HfS2Cl2 in C2/m | v2-sregTM | median of the optical transition energies 6.765 eV
M'-yttrium orthotantalate in P2/c | mBJ | median of the optical transition energies 9.998 eV
In2Ga3BAs6 in Pm | HSE06 | median of the optical transition energies 4.561 eV
ordered CsNa0.5Li0.5GeF6 in C2 | r2SCAN | median of the optical transition energies 15.09 eV | E_mix (ref. CsLiGeF6 and CsNaGeF6, both P312) 2.689 meV per atom
ordered Ga0.4Al0.6P in Cm | HSE06 | median of the optical transition energies 5.533 eV
PbTaNbV2O11 in R3m | OFR2 | median of the optical transition energies 5.744 eV
cubic gallium(III) nitride | PBEsol | median of the optical transition energies 7.371 eV
MgBe3Ge4P8 in C2 | evGW@r²SCAN | median of the optical transition energies 5.368 eV
ordered Ga0.25Al0.75P in Pmm2, -0.75% biaxial epitaxial strain on (100), i.e. {110} referred to the cubic parent cell | PBEsol | median of the optical transition energies 4.579 eV
KNaCdPbS4 in C2 | MS2 | median of the optical transition energies 5.404 eV
HfZrSi2C4 in P3m1 | HSE06 | median of the optical transition energies 4.823 eV
Ba4Sr4Cu3AgSb4 in P-43m | revPBE0 | median of the optical transition energies 1.980 eV
YGa2AlN4 in Pmm2 | SCAN0 | median of the optical transition energies 8.917 eV
SnGeO3 in R-3 | r²SCAN+rVV10 | median of the optical transition energies 7.378 eV
β-cristobalite-type germanium oxide in I-42d | RS-DDH | median of the optical transition energies 14.84 eV
Zn3As2O8 in P-1 | DD-r²SCANH | median of the optical transition energies 13.49 eV